First-principles data

H-terminated 4H-SiC(0001) (one H per surface Si atom), butanethiol adsorbed, 0.98 nm² slab cell, gas phase at 10 Pa by transition-state theory on HSE06-D3(BJ)//r²SCAN+rVV10 (remark: not checked against measurements; on the hexagonally stacked one of this polytype's two terraces) → log10(θ) at adsorption-desorption equilibrium for the intact molecule, 250 °C, reactions ignored -8.3
gas-phase dissociation Ru(cod)(CO)3 → Ru(CO)3 + cod, cod: 1,5-cyclooctadiene by ωB97M-V//ωB97X-D3(BJ) (remark: not checked against measurements) → D_0 2.50 eV
reaction Ti(N(CH3)2)2Cl* + AlH(CH3)2Cl* → TiH(N(CH3)2)2Cl* + Al(CH3)2Cl* on Al-terminated γ-TiAl(110) by optB88-vdW//rev-vdW-DF2 (remark: the same calculation in rev-vdW-DF2 missed its lab check; a bond is so stretched that an adsorbate may be little more than its pieces; the barrier may be far too high, as the path may not begin at the reactant's lowest pose) → activation energy E$_a$ (reference: reactants adsorbed separately) 0.70 eV
gaseous In(CH2SiMe3)Cl2⁻, doublet, anion of: dichloro(trimethylsilylmethyl)indium by ωB97X-D3(BJ) → In partial atomic charge (Hirshfeld) 0.23 e, Hirshfeld charge on the trimethylsilylmethyl ligand -0.40 e, minimum Hirshfeld charge on a single Cl atom -0.43 e, highest Hirshfeld charge on any Cl atom -0.40 e, Hirshfeld spin density on In 0.69, Hirshfeld spin population on the trimethylsilylmethyl ligand 0.17
Zr5SiSb3 (space group P63/mcm), r2SCAN structure by r²SCAN + spin-orbit coupling + Boltzmann transport with a constant mean free path (remark: the same calculation in r2SCAN missed its lab check) → 295 K ordinary Hall coeff. (low field, B along a, − for electrons, + for holes) -22.4 ×10⁻¹⁰ m³/C, weak-field ordinary Hall constant at 295 K for a c-axis field (positive if hole-like) -3.50 ×10⁻¹⁰ m³/C, ordinary ⟨R$_H$⟩ (295 K, B → 0, orientation average) -16.1 ×10⁻¹⁰ m³/C
titanium trialuminide (TiAl$_3$) (space group No. 139), Cu diffusing by the vacancy mechanism, Al-site substitutional–vacancy pair, vacancy also on the Al site by r²SCAN (remark: not checked against measurements; the host rearranges differently round the pair and the lone vacancy) → vacancy–solute binding energy, positive for attraction 0.24 eV
tetragonal (P42/nmc) HfO2 with Lu on 12.5% of the cation sites and compensating vacancies on 3.12% of the O sites, stress-free, one quasi-random Hf28Lu4O62 cell by HSE06 (remark: the same calculation in r2SCAN+rVV10 missed its lab check; the tetragonal cell is distorted, and is tetragonal only on average) → mean static k value at fixed strain 24.7, ε$_{min}$^S (static, smallest principal value) 23.9, intermediate principal clamped static permittivity ε^S 24.9, maximum principal value of the clamped static dielectric tensor (constant strain) 25.3
CO2 adsorbed on Hf/N-terminated HfN(100) by detailed balance with unit sticking on r²SCAN+rVV10//rev-vdW-DF2 (remark: the same calculation in rev-vdW-DF2 missed its lab check on binding energies; the program warned about an electronic state) → desorption rate constant at 200 °C, log10(k/s⁻¹) -6.4, desorption rate constant at 300 °C, log10(k/s⁻¹) -2.5, desorption rate constant at 400 °C, log10(k/s⁻¹) 0.2